Computed values

[DFT-PBE] Tm3NiGe4 (thulium nickel germanide) [No. 146] (remark: 4f moments left out): net magnetic moment μ = 0.00 μB/atom
[r²SCAN+U] U4O9 (uranium oxide) [No. 221]: B_0 = 232 GPa